Formula  Space group  System  Method  Remark  Result
alpha-Al2O3  -  Hf_Al–Hf_Al complex, charge +1, spin 1/2, about D3 symmetry, nucleus: O with 3 Al at 1.85 to 2.00 Å and 1 Hf at 2.01 Å, 2.01 Å from the atom with the most spin, mean of 6 alike  HSE06  the sign means little, as η is near 1  quadrupole coupling eQVzz/h of ¹⁷O 2.36 MHz; field-gradient asymmetry η 0.91
amorphous In-Ga-Zn-O (In:Ga:Zn = 4:1:1)  -  O atom (bonded to 4 In; 2.75 Å from the defect) at interstitial H (charge -1; as a hydroxyl; nearest metals Zn at 2.5 Å, In at 2.5 Å, In at 2.7 Å, In at 2.8 Å and In at 3.0 Å)  r²SCAN  such values missed their lab check; a learned potential made the glass; metals trap two of the electrons, and in HSE06 such forms are almost never as stable as charge +1; includes a lasting rearrangement of the glass  quadrupole coupling C_Q of ¹⁷O -1.53 MHz; field-gradient asymmetry η 0.85
reaction MoCp2Cl2(g) + 5 O2(g) → Mo(s) + Cl2(g) + 10 CO(g) + 5 H2(g)  -  -  ωB97M(2) with measured sublimation enthalpies  the same calculation in ωB97M-V missed its lab check  reaction enthalpy at 298 K -10.61 eV
monoclinic HfO2  P21/c  Lu on Hf's site next to Zr on Hf's site, charge 0, spin 1/2, about C1 symmetry, nucleus: Zr with 7 O at 2.01 to 2.27 Å, part of the defect, 3.8 Å from the atom with the most spin  DD-PBE0 on HSE06 geometries  the isotropic part lacks core polarization  axial ⁹¹Zr hyperfine coupling b (A∥ = a + 2b) -0.08 MHz
Cl-substituted m-WO3(001), initially bare, with 5.5 O per nm² removed and 2 Cl added for each  -  reaction O(surface) + 2 HCl(g) → 2 Cl(surface) + H2O(g), surface area of 1.08 nm² per cell  HSE06//r2SCAN+rVV10  not checked against measurements; a rebuilt layer, which a real surface needn't reach  mean reaction energy (from zero up to this coverage) 0.24 eV; mean reaction energy (from 3.7 per nm² up to this coverage) 1.15 eV
the reaction AlH3(N(CH3)3)* → AlH2(N(CH3)3)* + H* on Al-terminated RuAl(100) precovered with 2.5 (EtCp) per nm²  -  1.61 nm² cell  r2SCAN+rVV10//rev-vdW-DF2  the same calculation in rev-vdW-DF2 missed its lab check on clean surfaces' barriers; the layer rearranges into a higher form than its reference, and a lower one may exist; the search may have missed a lower arrangement of the layer; the clean surface's cell may differ in width  energy of the transition state less that on the clean surface, both relative to the gas 0.93 eV
trigonal niobium nitride (Nb2N)  P-31m  F at a vacancy trap on the N sublattice, lowest-energy N site, F with 6 Nb neighbours, incl. vacancy formation energy, F from HF with H2 as by-product, μ(N) from elemental N  r²SCAN  not checked against measurements  solution energy (without zero-point energy) 4.67 eV; solution energy (with zero-point energy) 4.60 eV
gas-phase oxidative addition of CH3CH2I to the iridium complex Ir(hfac)(CO), yielding Ir(C2H5)(hfac)I(CO)  -  hfac: hexafluoroacetylacetonate  transition-state theory with Eckart tunneling on ωB97M-V//ωB97X-D3(BJ)  this method missed its lab check on rates; overstated, as the saddle lies below the reactants; may be far slower at low pressure; backside and radical paths weren't searched  log10 of the rate constant in cm³ molecule⁻¹ s⁻¹ (100 °C, high-pressure limit) -9.7; log10 of the rate constant in cm³ molecule⁻¹ s⁻¹ (200 °C, high-pressure limit) -9.7; log10 of the rate constant in cm³ molecule⁻¹ s⁻¹ (300 °C, high-pressure limit) -10.2; log10 of the rate constant in cm³ molecule⁻¹ s⁻¹ (400 °C, high-pressure limit) -10.9
C on Ga's site with added H near the interface of SiO2 on the polar faces of GaN  -  3.7 Å deep in GaN, interface 1, Ga-face (0001) GaN/SiO2  HSE06  one site in one model; a metastable level; the passivant doesn't stay bonded at the defect; this method missed its lab check  transition level above valence band of GaN (+2/+1) 2.12 eV; transition level above valence band of GaN (+1/0) 1.58 eV
Si(SiH3)F2-H + H2SO5 reaction (aqueous Si-H oxidation, cluster model of Si)  -  1 mol dm⁻³ preassociated etchant, 3 further water molecules treated explicitly, oxidation in more than one elementary step  PBE0-D3(BJ)/SMD//B3LYP-D4  this method missed its lab check  Gibbs energy barrier at 25 °C (largest rise from the reactants or any minimum reached first) 80.9 kJ/mol; log10 of the Eyring rate per bond in s⁻¹ (25 °C, 1 mol/L of preassociated etchant) -1.4
bare CoSi2(111), ending in a Si-Co-Si trilayer  -  surface Si atom (bonded to 3 Co and 2 Si, and to F of the adsorbate; 0.3 Å below the adsorbate-free surface's top heavy atom; one of 2 alike) beside intact adsorbed MoF6, coverage 0.91 per nm²  PBEsol ΔSCF on r2SCAN+rVV10 geometries  its lab check passed, but had no case like this; partly dissociated, with a bond stretched by over 18%; at best metastable, as a reacted form is lower  core-level Si 2p3/2 binding energy (from the Fermi level, calibrated to one measured line) 100.27 eV; core-level Si 2p3/2 binding-energy shift (relative to the substrate's own line) 0.69 eV
ZrO2:Lu (Pca2₁, 6.25% cation-site substitution, 1.56% of O sites vacant for charge balance)  -  (001) layer under equibiaxial strain of +2%, one Zr30Lu2O63 special quasi-random cell, domain-wall-free polarization reversal through the tetragonal phase  r2SCAN+rVV10  the tetragonal structure is no minimum here, so the path may pass by others  mean travel of the anions relative to the cations 0.494 Å; effective charge of an anion over its travel -1.88 e
non-crystalline In-Zn oxide of metal composition In:Zn = 2:1  -  O atom (bonded to 3 In and 1 Zn; 3.48 Å from the defect) at an O vacancy (charge 0; the missing O was bonded to 3 In; nearest metals In at 1.6 Å, In at 2.0 Å, In at 2.4 Å, Zn at 3.1 Å and In at 3.5 Å)  r²SCAN  such values missed their lab check; a learned potential made the glass  quadrupole coupling C_Q of ¹⁷O 2.87 MHz; field-gradient asymmetry η 0.34
amorphous In-Ga-Zn oxide (In:Ga:Zn = 1:1:2)  -  Ga atom (bonded to 4 O; 3.97 Å from the defect) at an O vacancy (charge +2; the missing O was bonded to 1 Ga and 3 Zn; nearest metals Zn at 2.2 Å, Zn at 2.3 Å, Zn at 2.3 Å, Ga at 2.7 Å and Zn at 3.2 Å)  r²SCAN  such values missed their lab check; a learned potential made the glass  quadrupole coupling C_Q of ⁷¹Ga -17.5 MHz; field-gradient asymmetry η 0.37
S-adsorbed NiSi(010) (3.5 atoms/nm² on the bare surface, Pnma setting with b shortest)  -  surface area of 1.13 nm² per cell  r2SCAN+rVV10  a rebuilt layer, which a real surface needn't reach; from a provisional projection; the starting surface has a lower form  mean S-Ni ICOHP (added S bonded to 1 Ni and 2 Si) -1.31 eV; mean S-Ni bond order ICOBI (added S bonded to 1 Ni and 2 Si) 0.24; mean S-Si ICOHP (added S bonded to 1 Ni and 2 Si) -5.57 eV; mean S-Si bond order ICOBI (added S bonded to 1 Ni and 2 Si) 0.80
trimethylsilyldimethylamine adsorbed on unpassivated rhenium (0001)  -  molecular adsorbate, areal density 0.95 nm⁻²  r2SCAN+rVV10  -  deformation energy of the surface 0.12 eV; deformation energy of the adsorbate 0.33 eV; interaction energy of the deformed adsorbate and surface -1.88 eV; nonlocal dispersion term of the adsorption energy -0.81 eV
substitutional Ni (on Ti) at the (113) twin interface in Strukturbericht C54 TiSi2  -  solute coverage 2.79 nm⁻², axes a < b < c  r²SCAN  the solute changed the boundary's structure  shortest Ni-Si distance 2.29 Å; Bader charge of the Ni solute -0.63 e; expansion normal to the boundary, relative to the clean one -0.10 Å
O2 on the (0001) face of ruthenium precovered by N,N′-dimethylacetamidinate at 1.9 per nm²  -  1.59 nm² cell, Me-amd: N,N'-dimethylacetamidinate  r2SCAN+rVV10//rev-vdW-DF2  the same calculation in rev-vdW-DF2 missed its lab check on clean surfaces; an adsorbed state may be short-lived; only a state on top of the layer, and a chemisorbed one may have been missed  adsorption energy (negative if bound) -0.31 eV
Na/H/Si(100)-(2×1) (single Na adatom, one H per dimer atom)  -  -  r2SCAN+rVV10  may depend on the cell and k-mesh  distance to the nearest H atom (at its lowest site) 2.70 Å; height above the clean surface's outermost atom (at its lowest site) -0.47 Å; magnitude of its Hirshfeld spin moment (at its lowest site) 0.00 μB
3C-SiC  F-43m  Mo_Si, 3C polytype, charge +1, spin 1/2, about D2d symmetry, nucleus: C with 4 Si at 1.87 to 1.89 Å, 4.77 Å from the atom with the most spin, mean of 8 alike  HSE06  -  principal ¹³C hyperfine value (smallest in size) 2.30 MHz; principal ¹³C hyperfine value (middle in size) 2.34 MHz; principal ¹³C hyperfine value (largest in size) 3.45 MHz; core-polarization part of the isotropic ¹³C hyperfine coupling -0.17 MHz
cubic W  Im-3m  W-site Zr at an edge dislocation with b ∥ ⟨100⟩, b = ⟨100⟩, ξ ∥ ⟨011⟩, (011) glide plane, defect repeated periodically every 8.9 Å along the line  RPBE on PBEsol geometries  the same calculation in r2SCAN missed its lab check  binding energy to the dislocation (positive if they attract) 1.42 eV
amorphous In-Ga-Zn oxide (In:Ga:Zn = 5:1:6)  -  O atom (bonded to 3 In and 1 Ga at 1.89 to 2.26 Å), defect-free, quenched sample 7  r²SCAN  such values missed their lab check; a learned potential made the glass  quadrupole coupling C_Q of ¹⁷O -1.80 MHz; field-gradient asymmetry η 0.77
breaking of the Si-Ge bond in a cluster model of SiGe, Si(GeH3)(OH)2-GeH3, on reaction with HF in the aqueous phase  -  4 additional explicit water molecules, 1 M etchant, associative mechanism  ωB97M-V/SMD//B3LYP-D4  this method missed its lab check  Gibbs energy of the reactant complex relative to the separated reactants (25 °C) 22.2 kJ/mol; Gibbs energy of the first transition state relative to the separated reactants (Si-F forms and 3 H transfers, 25 °C) 52.8 kJ/mol; Gibbs energy of the first intermediate relative to the separated reactants (adduct, 25 °C) 44.2 kJ/mol; Gibbs energy of the second transition state relative to the separated reactants (Si-Ge breaks, 25 °C) 49.8 kJ/mol; Gibbs energy of the second intermediate relative to the separated reactants (with the bond broken and a new group on the center, 25 °C) 35.5 kJ/mol; Gibbs energy of the product complex relative to the separated reactants (25 °C) -94.3 kJ/mol
Sn on Ga's site with added F near the interface of amorphous SiO2 on amorphous InGaZnO4 (model 2)  -  6.3 Å into the amorphous InGaZnO4 from interface 1  HSE06  one site in one model; includes a wider rearrangement of the stack; not checked against measurements  binding energy (positive if bound) relative to interstitial F 7.0 Å into the amorphous InGaZnO4 (Fermi level at the VBM of amorphous InGaZnO4) 0.69 eV
titanium nitride (TiN)  Fm-3m  ordered C-for-N substitution (1 per 8 N sites), neutral Ti8N7C cell of symmetry Fm-3m, in tension along [100], other stresses relaxed  RPBE  -  true tensile stress (at 1% tensile strain) 4.56 GPa; true tensile stress (at 2.5% tensile strain) 10.4 GPa; true tensile stress (at 5% tensile strain) 17.5 GPa; true tensile stress (at 7.5% tensile strain) 22.3 GPa; true tensile stress (at 10% tensile strain) 25.2 GPa; true tensile stress (at 12.5% tensile strain) 26.2 GPa
gas-phase oxygen transfer Mo(EtCp)2 + N2O → MoO(EtCp)2 + N2  -  -  ωB97X-D3(BJ)  -  activation entropy at 298 K and 1 bar (from separated reactants, singlet path) -182.6 J/(mol K); zero-point contribution to the activation enthalpy (from separated reactants, singlet path) 2.6 kJ/mol
InGaZnO4 (amorphous, surface OH: 6.9 nm⁻²)  -  band of the symmetric Zn-O stretch of O bonded to Al and two Zn (mixed with the Zn-O stretch of OH bonded to two Zn; In-O stretch of OH bonded to Al and In; one mode per cell) at the reacting site after the step O-AlCl2* + H2O → O-AlCl(OH)* + HCl (earlier: AlCl3 monomer binds at O-H and loses Cl as HCl), in-plane cell area of 1.2 nm²  rev-vdW-DF2  one small patch, and a learned potential made the glass; the product may have lower forms  mean length of the stretching bonds 1.938 Å
tetragonal gallium aluminum antimonide (GaAlSb2)  P-4m2  Na_Ga, ordered phase of the alloy  HSE06  spin-orbit coupling matters here, and is left out; may be too deep  transition level above valence band (0/-1) 0.13 eV; transition level below conduction band (0/-1) 0.97 eV; transition level above valence band (-1/-2) 0.52 eV; transition level below conduction band (-1/-2) 0.58 eV
hexagonal La2O3  P-3m1  Hf on La's site next to Zr on La's site, charge +1, spin 1/2, about Cs symmetry, nucleus: O with 1 Zr at 2.07 Å and 3 La at 2.40 to 2.44 Å, 2.07 Å from the atom with the most spin, mean of 2 alike  r2SCAN on HSE06 geometries  this charge is never the stable one  net spin on the atom (in its Voronoi cell) 0.065 electrons
N diffusion along the Σ7 (321)[-111] symmetric tilt grain boundary in bcc Ta  -  -  RPBE  the same calculation in r2SCAN missed its lab check  energy of the substitutional N above the most stable state of N there 1.34 eV; energy of the interstitial N above the most stable state of N there 0.00 eV
an antiparallel bilayer of CdI2-type ZnBr2 on PtSe2 in AbC BaC stacking  -  sites lettered from the bottom, anions in capitals, strained to a common lattice  rev-vdW-DF2 with spin-orbit coupling  not checked against measurements  valence band maximum relative to the vacuum above (at Γ) -5.552 eV; share of the valence band maximum on layer 1 from the bottom 100 %; share of the valence band maximum on layer 2 from the bottom 0.00 %; conduction band minimum relative to the vacuum above (at 0.44 of the way from Γ to M) -4.402 eV; share of the conduction band minimum on layer 1 from the bottom 97 %; share of the conduction band minimum on layer 2 from the bottom 3 %
single Cu adatom on Co(1 ML, pseudomorphic)/Rh(111)  -  -  transition-state theory on RPBE with PBEsol's prefactor  not checked against measurements; the added element's arrangement is assumed; only a scale, as the barrier is under 3 kT  rate per path of hopping in the easiest direction (25 °C) 1.5e+11 s⁻¹; rate per path of hopping in the easiest direction (100 °C) 2.6e+11 s⁻¹; rate per path of hopping in the easiest direction (250 °C) 5e+11 s⁻¹; rate per path of hopping in the easiest direction (400 °C) 7.2e+11 s⁻¹